Computed values

Within r²SCAN-D4//ωB97X-D3(BJ), dissociative electron attachment to gas-phase RuOF$_{3}$ yielding RuOF$_{2}$⁻ + F (remark: not checked against measurements) is found to have a thermodynamic energy threshold E$_{thr}$ at 0 K of 1.03 eV.
Within LAK on r²SCAN geometries, an In atom (bonded to 6 O; 3.56 Å from the defect) at an O vacancy holding one H (charge +1; as H on metal; the missing O was bonded to 1 In, 1 Ga and 2 Zn; nearest metals Ga at 2.0 Å, Zn at 2.2 Å, Zn at 2.4 Å, In at 3.0 Å and Ga at 3.1 Å) in a-InGaZnO$_{4}$ (remark: such values missed their lab check, which had only other elements; a learned potential made the glass) is found to have a C_Q (e²qQ/h) of ¹¹⁵In of -102 MHz.
Within HSE06 on r²SCAN geometries, an O atom (bonded to 2 Ga and 1 Zn; to 1 In and 2 Ga without the defect; 2.65 Å from the defect) at interstitial H (charge -1; as H on metal; nearest metals Ga at 1.7 Å, Ga at 1.8 Å, In at 2.7 Å, Zn at 3.0 Å and Ga at 3.3 Å) in amorphous phase of In-Ga-Zn-O with 2:1:2 cation stoichiometry (remark: such values missed their lab check; a learned potential made the glass; usually not the lowest form at this charge) is found to have a ¹⁷O quadrupolar coupling constant C_Q of 4.12 MHz.
Within harmonic transition-state theory on optB88-vdW//rev-vdW-DF2, SiHCl$_{3}$(ads) → SiCl$_{3}$(ads) + H(ads) on Si-terminated Mo$_{3}$Si(110) (remark: the same calculation in rev-vdW-DF2 missed its lab check on barriers; the saddle is mainly another motion than the bond's breaking) is found to have a decadic logarithm of the forward rate coefficient in s⁻¹ at 200 °C of 11.9, a decadic logarithm of the forward rate coefficient in s⁻¹ at 300 °C of 11.9, a decadic logarithm of the forward rate coefficient in s⁻¹ at 400 °C of 11.9, a log10 of the reverse rate coefficient in s⁻¹ per surface site at 300 °C, for unit coverages of the reacting species of 5.7 and a log10 of the reaction probability per incident gas molecule at 300 °C of -0.1.